DFT results

When aluminum incorporated on the germanium sublattice (AlGe) (site 1 of 3) in monoclinic GeC (C2, #5) (1 of 15 replaced) is calculated with DFT-PBE, the average DOS within approximately ±0.4 eV of the Fermi level is 0.250 states/eV per atom.

When monoclinic HfMo2TiO8 (P2/m, #10) is calculated with DFT-PBEsol, the average DOS within approximately ±0.4 eV of the Fermi level is 0.450 states/eV per atom and the spin polarisation in the vicinity of the Fermi level is 70.05 %.